* bare Rh(111) surface, C atom (in CO; bonded to O, and to Rh of the surface) of reacted Cr(CO)6 (split into C4CrO4 (on Rh) and 2 × CO (on Rh)), surface concentration Γ = 1.01 nm⁻²: PBEsol ΔSCF on r2SCAN+rVV10 geometries (remark: its lab check passed, but had no case like this; other products may be lower) EB(C 1s) (EF = 0, calibrated to one experimental line) 286.00 eV
* amorphous In-Zn-O with In:Zn = 1:5, O atom (bonded to 1 In and 3 Zn; 3.16 Å from the defect) at an O vacancy (charge 0; the missing O was bonded to 1 In and 3 Zn; nearest metals Zn at 1.7 Å, Zn at 1.9 Å, Zn at 2.0 Å, In at 2.6 Å and Zn at 3.1 Å): DFT-r2SCAN (remark: not checked against measurements; a learned potential made the glass; it may ionize in a larger cell; with the core hole its sign may differ) initial-state O 1s core-level binding energy shift relative to the O average in the defect-free film 0.43 eV, initial-state O 1s core-level shift (CLS) from the same atom's binding energy in the pristine structure 0.20 eV
* dissociation of adsorbed SiF2N(CH3)2 into adsorbed SiFN(CH3)2 and F on the Co/Si-terminated CoSi2(110) surface: harmonic transition-state theory on RPBE//rev-vdW-DF2 lg(k_fwd/s⁻¹) at 200 °C 4.6, lg(k_fwd/s⁻¹) at 300 °C 6.1, lg(k_fwd/s⁻¹) at 400 °C 7.2
* the reaction CH3N(C)CHCNC* → CH3N(C)CHC* + CN* on Co(0001): optB88-vdW//rev-vdW-DF2 (remark: not checked against measurements) surface reaction energy ΔE, each adsorbate in its own cell -0.43 eV
* reactant-side complex (gas-phase ligand exchange, In(CH3)3 + SiCl(CH3)3 → In(CH3)2Cl + Si(CH3)4), spin singlet: PW6B95-D3(BJ)//ωB97X-D3(BJ) (remark: not checked against measurements) H(298 K) − ΣH(free reactants, 298 K) -27.8 kJ mol⁻¹
* substitutional Pd impurity at a lattice site 1.8 Å beneath the (100) surface of Cu: BEEF-vdW on rescaled rev-vdW-DF2 geometries (remark: the same calculation in rev-vdW-DF2 missed its lab check on pure metals) Pd_Cu defect formation energy with chemical potentials from solid Pd and solid Cu -0.37 eV, energy of segregation from the corresponding site 5.4 Å deep to this site (negative if favorable) 0.04 eV
* ScAl (space group Pm-3m, No. 221), Pd(Sc) defect, chemical-potential range limited by precipitation of the pure elements or by vacancies forming spontaneously, without other compounds as competing phases: optB86b-vdW on r2SCAN geometries (remark: not checked against measurements; may not be converged with the cell's size) Pd impurity formation energy in the Sc-rich limit, referenced to bulk Pd -0.44 eV, Pd impurity formation energy in the Al-rich limit, referenced to bulk Pd -1.39 eV
* hydroxylated anatase TiO2(001) surface (4.7 terminal OH/nm²), C atom (bonded to 3 H and N; 2.0 Å above the adsorbate-free surface's top heavy atom; one of 2 alike) of intact adsorbed HfCp(NMe2)3, surface concentration Γ = 0.78 nm⁻²: PBEsol ΔSCF on r2SCAN+rVV10 geometries (remark: not checked against measurements; the real surface's full reconstruction is left out; at best metastable, as a reacted form is lower) carbon 1s binding energy relative to that of C bonded to 3 H and one N in cyclopentadienyl tris(dimethylamino)hafnium vapour -0.51 eV
* dimerized Si(100) (2×1) fully covered by OH/H pairs, one per dimer, with the OH groups in line along one side of the row, Sn atom (in Cl3Sn; bonded to 3 Cl, and to Si of the surface) of reacted SnCl4 (split into Cl3Sn (on Si) and Cl (on Si)), surface concentration Γ = 0.85 nm⁻²: HSE06 ΔSCF on r2SCAN+rVV10 geometries (remark: not checked against measurements; the surface is metastable, as it has a lower form; other products may be lower; less sure, as electrons probably drifted into a level that the hole pulls down) Sn 3d5/2 binding energy shift relative to Sn bonded to 4 Cl in gas-phase SnCl4 -3.34 eV
* cassiterite (tin dioxide), (Al(Sn) + N(O)) complex, charge -1, spin 1/2, about C2v symmetry, nucleus: O with 3 Sn at 2.06 to 2.08 Å, 2.99 Å from the atom with the most spin, mean of 4 alike: r2SCAN on HSE06 geometries ¹⁷O quadrupolar coupling constant CQ 6.24 MHz, integrated spin magnetization in the atom's Voronoi volume 0.011 electrons
* F⁻ attack on SiH2(OH)-H in water with cleavage of the Si–H bond, 3 extra explicit H2O, [etchant] = 1 M, associative pathway: ωB97M-V/SMD//B3LYP-D4 (remark: this method missed its lab check; no saddle was found, so a constrained structure stands in for it; in ωB97M-V/SMD it lies below a neighboring minimum, so is no barrier from that side) Gibbs energy at 25 °C of the second transition state, where the silicon–hydrogen bond breaks, referenced to infinitely separated reactants 78.8 kJ mol⁻¹
* Ge–Si bond cleavage in GeH(SiH3)2-SiH3 (SiGe cluster model) by OH⁻ and N(CH3)4⁺ in aqueous solution, 3 more waters included explicitly, 1 mol dm⁻³ etchant with its components already associated, proceeds associatively, not by the lowest path found: LC-ωPBE-D3(BJ)/SMD//B3LYP-D4 (remark: this method missed its lab check; the vibrations don't confirm a saddle; ωB97M-V's barriers for Ge and SiGe are far above those from measured etch rates) Δ‡G at 25 °C (greatest increase from the reactants or any preceding local minimum) 127.9 kJ mol⁻¹
* CuAu-I ordered InGaAs2 (space group P-4m2), Pd on Ga's site, net spin 1 μB at charge 0 and 0 μB at charge -1: DFT-r2SCAN (remark: one charge would lose its carrier to a band; this method missed its lab check) (0/-) thermodynamic transition level above the valence band edge 0.31 eV, (0/-) thermodynamic transition level below the conduction band edge -0.01 eV
* bixbyite indium oxide (space group Ia-3, No. 206), Mo(In) defect, charge +2, spin 1/2, on the In site with 6 O at a mean 2.19 Å, about C2 symmetry, nucleus: O with 1 Mo at 1.93 Å and 3 In at 2.29 to 2.36 Å, 1.93 Å from the atom with the most spin, mean of 2 alike: DD-PBE0 on HSE06 geometries isotropic hyperfine interaction with the oxygen-17 nucleus -2.90 MHz, uniaxial hyperfine constant b of the oxygen-17 nucleus (A∥ = a + 2b) -7.92 MHz, ¹⁷O quadrupolar coupling constant CQ 2.57 MHz, integrated spin magnetization in the atom's Voronoi volume 0.049 electrons
* wurtzite GaN (space group P63mc), Sc on Ga's site next to interstitial N, charge +1, spin 1, about Cs symmetry, nucleus: Ga with 4 N at 1.90 to 1.98 Å, 2.71 Å from the atom with the most spin, mean of 2 alike: PBEsol on HSE06 geometries ⁶⁹Ga quadrupole coupling constant 44.4 MHz, integrated spin magnetization in the atom's Voronoi volume 0.040 electrons
* aqueous conversion of [Ce(H2PO2)(H2O)7]²⁺ (dodecahedral, doublet, ligand bound by 1 O) to [Ce(H2PO2)(H2O)6]²⁺ (pentagonal bipyramidal, doublet, ligand bound by 1 O), balanced by liquid water; ligand, in any protonation state: hypophosphite: PBE0-D3(BJ)/SMD//B3LYP-D4 with no outer waters (remark: not checked against measurements) standard-state Gibbs free energy change (25 °C) 7.2 kJ mol⁻¹
* surface reaction RuHF4* + H* ⟶ RuF4* + H2* on the Al/Ru-terminated RuAl(110) slab: r2SCAN+rVV10//rev-vdW-DF2 (remark: this method puts whole depositions too far uphill; the energy of spin polarization is rev-vdW-DF2's; the slab's lower magnetic state isn't used) surface reaction energy ΔE, each adsorbate in its own cell -0.10 eV
* diamond (carbon), Nb(C) defect, defect charge 0, total spin 1/2, point symmetry close to D2d: DD-PBE0 on HSE06 geometries total spin-up minus spin-down population of the C atoms 0.34 electrons, total spin-up minus spin-down population of the Nb atoms 0.66 electrons
* amorphous Ga-Zn-O with Ga:Zn = 2:1, O atom (bonded to 1 Ga and 2 Zn at 1.80 to 1.93 Å), pristine, quenched model 3: r2SCAN with semicore states (remark: such values missed their lab check; a learned potential made the glass) ¹⁷O quadrupolar coupling constant C_Q 5.54 MHz
* aqueous cleavage of the Si-C bond of Si(OH)2F-CH2SiH3 (a cluster model of SiC or SiCO) by OH⁻ with N(CH3)4⁺, 3 additional explicit water molecules, 1 M preassociated etchant, associative pathway: LC-ωPBE-D3(BJ)/SMD//B3LYP-D4 (remark: this method missed its lab check) Δ‡G at 25 °C (greatest increase from the reactants or any preceding local minimum) 128.3 kJ mol⁻¹, log₁₀(k_TST/s⁻¹) per bond (25 °C, [preassociated etchant] = 1 M) -9.7
* α-alumina, Re(Al) defect, ground-state structure at each charge state q: DFT-HSE06 (remark: the supercell may bias an open shell's anisotropy; not checked against measurements) ΔEf (q = +1, EF = E_VBM) at a hydrostatic volume change ΔV/V0 = -1.5% 198 meV, ΔEf (q = +1, EF = E_VBM) at a hydrostatic volume change ΔV/V0 = +1.5% -190 meV, change in defect formation energy at -2% biaxial strain in the (001) plane for charge state +1, with the Fermi level at the VBM 475 meV, change in defect formation energy at +2% biaxial strain in the (001) plane for charge state +1, with the Fermi level at the VBM -249 meV, ΔE_form (-1% strain, uniaxial stress ∥ [100], q = +1, EF at VBM, most stable orientation) 83 meV, ΔE_form (+1% strain, uniaxial stress ∥ [100], q = +1, EF at VBM, most stable orientation) -44 meV
* aqueous [Pb(C6H4O2)2]²⁻, distorted seesaw, singlet, ligand bound by 4 phenolic O; ligand, in any protonation state: catecholate: ωB97M-V/SMD//B3LYP-D4 with no outer waters lowest Wiberg bond order from Pb to the ligand's phenolic O 0.33, highest Wiberg bond order from Pb to the ligand's phenolic O 0.41
* calcium fluoride (space group Fm-3m, No. 225), La diffusing interstitially, path: the lowest for long-range travel, charge +3: DFT-r2SCAN (remark: not checked against measurements) diffusion energy barrier 3.21 eV, ΔVm (> 0 if the migration barrier rises under compression) 15.9 Å^3, biaxial strain sensitivity of the activation energy for migration, (001) plane, tension positive, signed minimum over orientations -181 meV/%, dE_m/dε for in-plane biaxial strain, (001) plane (ε > 0 in tension, max. over orientations) -99 meV/%, smallest signed change in migration barrier per unit tensile strain over all orientations, uniaxial stress along [110] -55 meV/%, highest change in migration barrier per unit tensile strain over all orientations, uniaxial stress along [110] -14 meV/%
* amorphous Ga-Zn-O with Ga:Zn = 1:2, Zn atom (neighbours O at 1.92, 2.01 and 2.02 Å; H at 1.74 Å; nearest metal Zn at 2.60 Å; 1.74 Å from the defect) at an O vacancy holding one H (charge -1; as H on metal; the missing O was bonded to 1 Ga and 3 Zn; nearest metals Zn at 1.3 Å, Ga at 1.7 Å, Zn at 2.0 Å, Zn at 2.1 Å and Zn at 3.2 Å): HSE06 ΔSCF on r2SCAN geometries (remark: not checked against measurements; a learned potential made the glass; it may ionize in a larger cell; metals trap two of the electrons, and in HSE06 such forms are almost never as stable as charge +1; without the cell's charged background, about 0.2 eV higher per unit of positive charge) ΔEB(Zn 2p) with respect to the pristine-film Zn average -0.22 eV
* hexagonal lanthanum oxide (space group P-3m1, No. 164), (F(O) + Si(La)) complex, charge +1, spin 1/2, on the O site with 6 La at a mean 2.73 Å, about C1 symmetry, nucleus: La with 7 O at 2.34 to 2.79 Å, 3.85 Å from the atom with the most spin: DD-PBE0 on HSE06 geometries (remark: hardly checked against measurements for such a metal; this charge is never the stable one; the cell is far too small for this state; the orbital term is left out, and may be large; the isotropic part lacks core polarization) ¹³⁹La isotropic hyperfine coupling constant 24.2 MHz, anisotropic ¹³⁹La hyperfine coupling constant b (A∥ = a + 2b) -0.37 MHz
* Ba-doped polar orthorhombic Hf0.75Zr0.25O2 (Pca2₁) with Ba on 6.25% of cation sites and charge-compensating vacancies on 3.12% of O sites, stress-free, one Hf23Zr7Ba2O62 SQS, monodomain, 1 = long axis, 3 = polarization direction with fluorite as the nonpolar reference: r2SCAN+rVV10 (remark: not checked against measurements) stiffness matrix element C44 90 GPa, stiffness matrix element C55 83 GPa, stiffness matrix element C66 109 GPa
* breaking of the Si-O bond in Si(C(CH3)3)(OH)2-OSiH3 by HF in water (a low-k film or silane monolayer modelled as a cluster), 3 extra explicit H2O, [etchant] = 1 M, associative pathway: ωB97M-V/SMD//B3LYP-D4 (remark: this method missed its lab check) contribution of the gas-phase electronic energy to Δ‡G at T = 25 °C 20.2 kJ mol⁻¹, continuum solvation contribution to ΔG‡ at 25 °C -8.7 kJ mol⁻¹, ZPE part of the Gibbs barrier (25 °C) 10.1 kJ mol⁻¹, thermal enthalpy contribution to ΔG‡ at 25 °C -2.3 kJ mol⁻¹, −TΔS‡ at 25 °C 56.7 kJ mol⁻¹
* bare Ni(111) surface, surface Ni atom (bonded to 9 Ni, and to O of the adsorbate; 0.1 Å above the adsorbate-free surface's top heavy atom; one of 2 alike) beside the adsorbed product of the step MoO2Cl2 → MoO2Cl* + Cl*, surface concentration Γ = 1.20 nm⁻²: r2SCAN on r2SCAN+rVV10 geometries (remark: the product may have lower forms) Ni Bader charge (ground state) 0.14 e, q_Bader(Ni) with the core hole (hole charge included) 0.28 e, ground-state μ_spin(Ni) 0.66 μ_B, local spin moment of Ni in the presence of the core hole -0.04 μ_B
* initially bare 4H-SiC(11-20), after adsorbing 7.5 F per nm², removal of one surface atom as SiF4(g), 1.07 nm² cell: RPBE//r2SCAN+rVV10 (remark: not checked against measurements; an upper bound) energy of removal at the most favourable site found, using surface ligands where any are needed 1.77 eV
* vanadium aluminum carbide (space group P63/mmc, No. 194), B(i) defect, B incorporated from B2H6 with loss of H2, at its preferred site coordinated to 3 Al and 3 V: PBEsol on rescaled r2SCAN geometries (remark: not checked against measurements) heat of solution without zero-point correction 1.86 eV, solution energy including r2SCAN zero-point energy 1.52 eV
* clean TiN(100) slab, N atom (in C6H18N3Sn; bonded to 2 C and Sn, and to Ti of the surface; one of 3 alike) of the adsorbed product of the step Sn(NMe2)4 → Sn(NMe2)3* + NMe2*, surface concentration Γ = 0.86 nm⁻²: RPBE ΔSCF on r2SCAN+rVV10 geometries (remark: not checked against measurements; the product may have lower forms; the hole is probably overscreened in this small cell) N 1s BE shift vs. N bonded to 2 C and Sn in Sn(NMe2)4(g) (WF of adsorbate-free surface added) -1.60 eV
* bare AlN(10-10), surface Al atom (bonded to 3 N, and to O of the adsorbate; level with the adsorbate-free surface's top heavy atom; Al-N 1.87 to 1.90 Å, Al-adsorbate O 1.88 Å; one of 3 alike) beside intact adsorbed W(CO)6, coverage 1.08 per nm²: PBEsol ΔSCF on r2SCAN+rVV10 geometries (remark: its lab check passed, but had no case like this; at best metastable, as a reacted form is lower; a bond of the surface opens) Al 2p3/2 relative binding energy (substrate line set to zero) 1.26 eV